DFT results

## baddeleyite-type hafnium dioxide, vacancy-C pair (Va_O–C_O), in its lowest form at each charge
r²SCAN results
remark: not checked against measurements
relaxation volume (charge -1, Fermi level at the valence band top): 6.3 Å³
relaxation volume (charge -1, Fermi level at the conduction band bottom): 5.4 Å³

## diamond cubic elemental silicon (Fd-3m, No. 227), substitutional Mo, in its lowest form at each charge
DD-r2SCAN results
relaxation volume (charge -1, Fermi level at the valence band top): 4.3 Å³
relaxation volume (charge -1, Fermi level at the conduction band bottom): 7.0 Å³
slope of the formation energy with tensile biaxial strain in the (001) plane (charge -1, Fermi level at the valence band top, minimum over orientations): -47 meV/%
slope of the formation energy with tensile biaxial strain in the (001) plane (charge -1, Fermi level at the valence band top, maximum over orientations): -6 meV/%
slope of the formation energy with tensile strain under uniaxial stress along [110] (charge -1, Fermi level at the valence band top, minimum over orientations): -22 meV/%
slope of the formation energy with tensile strain under uniaxial stress along [110] (charge -1, Fermi level at the valence band top, maximum over orientations): -3 meV/%

## 4H-carborundum, B-B pair (B_Si–B_Si), in its lowest form at each charge
DD-r2SCAN results
remark: not checked against measurements
relaxation volume (charge -1, Fermi level at the valence band top): -9.8 Å³
relaxation volume (charge -1, Fermi level at the conduction band bottom): -10.3 Å³
slope of the formation energy with tensile biaxial strain in the (001) plane (charge -1, Fermi level at the valence band top): 277 meV/%
slope of the formation energy with tensile strain under uniaxial stress along [100] (charge -1, Fermi level at the valence band top, minimum over orientations): 82 meV/%
slope of the formation energy with tensile strain under uniaxial stress along [100] (charge -1, Fermi level at the valence band top, maximum over orientations): 151 meV/%